First-principles data

compound  case  functional  remark  stable charge with the Fermi level at the VBM of amorphous In3GaZn2O8 [e]  stable charge with the Fermi level at the CBM of amorphous In3GaZn2O8 [e]
regular O atom (as a self-trapping site) near the interface of amorphous HfO2 on amorphous In3GaZn2O8  1.3 Å from interface 1 in a-In₃GaZn₂O₈, coordinated by 1 Hf and 2 In  HISS  one site in one model; shallow levels aren't counted  2  0.00